Simulation summary

Task: estimate the LAK result for NbVO4 in Cmmm, #65 (remark: doubtful: it includes the strain energy of another functional's geometry).
Answer: energy per atom referenced to the P-421m structure 56.30 meV/atom